Calculated properties

formula, symmetry, theory, remark, γ_surf [J/m²]
zincblende AgCl(210) slab, -, r2SCAN+rVV10, perhaps lowered by a distortion, 0.23
BiIn3Te2(112) slab, I4/mmm, r2SCAN+rVV10, -, 0.49